Calculated properties

| crystal | space group | system | method | remark | eigenvalue of A(²⁹Si) closest to zero [MHz] | median-magnitude eigenvalue of A(²⁹Si) [MHz] | ²⁹Si A-tensor eigenvalue of greatest magnitude [MHz] |
|---|---|---|---|---|---|---|---|
| β-Si₃N₄ | No. 176 | C(Si)-O(N) pair, charge -2, spin 1/2, on the N site with 3 Si at a mean 1.74 Å, about C1 symmetry, nucleus: Si with 4 N at 1.71 to 1.74 Å, 2.51 Å from the atom with the most spin | HSE06 | the isotropic part lacks core polarization | -59.3 | -59.4 | -70.7 |
| sinoite (Si₂N₂O) | - | Al(Si)-V(N) pair, charge +1, spin 1/2, about C1 symmetry, nucleus: Si with 1 O at 1.62 Å and 3 N at 1.71 to 1.75 Å, 2.89 Å from the atom with the most spin | HSE06 | this charge is never the stable one; not fully relaxed; the isotropic part lacks core polarization | -11.7 | -11.9 | -15.7 |
| diamond cubic Si | Fd-3m | interstitial vanadium (V, which isn't a vacancy), charge +2, spin 3/2, about Td symmetry, nucleus: Si with 4 Si at 2.34 to 2.35 Å, 4.82 Å from the atom with the most spin, mean of 4 alike | HSE06 | the isotropic part lacks core polarization | -6.39 | -6.39 | -9.01 |
| 4H-SiC | - | Feᵢ center, 4H polytype, charge 0, spin 1, about C3v symmetry, nucleus: Si with 4 C at 1.81 to 1.89 Å, 3.86 Å from the atom with the most spin, mean of 3 alike | HSE06 | the isotropic part lacks core polarization | -11.5 | -11.6 | -14.9 |
| quartz (SiO₂) | No. 154 | N(O)-Fᵢ pair, charge -1, spin 1/2, about C1 symmetry, nucleus: Si with 3 O at 1.66 to 1.72 Å, 1 F at 1.72 Å and 1 N at 1.73 Å, 1.73 Å from the atom with the most spin | HSE06 | the isotropic part lacks core polarization | 31.1 | 33.9 | 34.1 |